rutile GeO2 (space group P42/mnm), Sc on Ge's site, in its lowest form at each charge by HSEsol (remark: not checked against measurements) → lowest principal value of the force dipole tensor at defect charge q = -1, Fermi level at the top of the valence band (positive when it dilates the crystal) 8.9 eV, median eigenvalue of P_ij for q = -1 and E_F = E_v (positive = lattice expansion) 18.3 eV, largest principal value of the elastic dipole tensor in charge state -1 with the Fermi level at the VBM (positive for lattice expansion) 18.5 eV
amorphous phase of In-Ga-Zn-O with 1:4:1 cation stoichiometry, Ga atom (neighbours O at 1.83, 1.85, 1.89 and 1.94 Å; nearest metal Ga at 3.13 Å; 4.45 Å from the defect) at an O vacancy (charge +1; the missing O was bonded to 2 Ga and 1 Zn; nearest metals Ga at 1.7 Å, Ga at 2.5 Å, Zn at 2.6 Å, Ga at 2.9 Å and Ga at 3.5 Å) by LAK on r2SCAN geometries (remark: a learned potential made the glass; it may ionize in a larger cell; this form is never the stable one in HSE06) → s contribution to the local spin moment in the PAW sphere 0.009 electrons, spin-up minus spin-down p occupancy of the atom's PAW sphere 0.006 electrons, d-projected spin population within the atomic PAW sphere 0.001 electrons